At the LAK on r²SCAN geometries level, an In atom (bonded to 5 O; 3.72 Å from the defect) at an O vacancy holding one H (charge +1; as H on metal; the missing O was bonded to 3 In and 1 Zn; nearest metals Zn at 1.7 Å, In at 2.2 Å, In at 2.5 Å, In at 2.6 Å and In at 3.4 Å) in amorphous In-Ga-Zn oxide (In:Ga:Zn = 3:1:2) (remark: such values missed their lab check, which had only other elements; a learned potential made the glass; includes a lasting rearrangement of the glass) shows a quadrupole coupling C_Q of ¹¹⁵In of -164 MHz.
According to r2SCAN meta-GGA, an In atom (bonded to 5 O at 2.09 to 2.25 Å) in amorphous InGaZnO_x (In/Ga/Zn molar ratio 10/1/1) (quenched sample no. 4, free of defects) (remark: such values missed their lab check, which had only other elements; a learned potential made the glass) has a quadrupole coupling C_Q of ¹¹⁵In of 345 MHz and a field-gradient asymmetry η of 0.50.